Computed values

## OsAl (Pm-3m)
r2SCAN results
bulk modulus B (uniform strain, no internal relaxation): 260 GPa

## amorphous Ir45Ta55 (a-Ir45Ta55), spin polarization not included
r2SCAN results
remark: not checked against measurements; a learned potential made the glass; rough, from one cell
bulk modulus: 260 GPa

## HfC (Fm-3m)
r2SCAN results
bulk modulus B (uniform strain, no internal relaxation): 252 GPa

## VSi2 (P6222)
r2SCAN results
bulk modulus B (uniform strain, no internal relaxation): 189 GPa

## amorphous VN (a-VN), spin polarization not included
r2SCAN results
remark: not checked against measurements; a learned potential made the glass; rough, from one cell
bulk modulus: 230 GPa

## Al3Sc (Pm-3m)
r2SCAN results
bulk modulus B (uniform strain, no internal relaxation): 92 GPa

## amorphous Ta2N (a-Ta2N), spin polarization not included
r2SCAN results
remark: not checked against measurements; a learned potential made the glass; rough, from one cell
bulk modulus: 240 GPa

## Ti2AlN (P63/mmc)
r2SCAN results
bulk modulus B (uniform strain, no internal relaxation): 186 GPa

## Mo (Im-3m)
r2SCAN results
bulk modulus B (uniform strain, no internal relaxation): 270 GPa

## MoN (Pnma)
r2SCAN results
bulk modulus B (uniform strain, no internal relaxation): 370 GPa

## TiSi2 (Fddd)
r2SCAN results
bulk modulus B (uniform strain, no internal relaxation): 151 GPa

## MoC (P-6m2)
r2SCAN results
bulk modulus B (uniform strain, no internal relaxation): 364 GPa

## amorphous Ni55W45 (a-Ni55W45), spin polarization not included
r2SCAN results
remark: not checked against measurements; a learned potential made the glass; rough, from one cell
bulk modulus: 280 GPa

## amorphous Pd80Si20, without spin
r2SCAN results
remark: not checked against measurements; a learned potential made the glass; rough, from one cell
bulk modulus: 170 GPa

## V (Im-3m)
r2SCAN results
remark: run without spin, though r2SCAN would give the crystal moments
bulk modulus B (uniform strain, no internal relaxation): 194 GPa

## amorphous Ti35Si22N43 (a-Ti35Si22N43), spin polarization not included
r2SCAN results
remark: not checked against measurements; a learned potential made the glass; rough, from one cell
bulk modulus: 170 GPa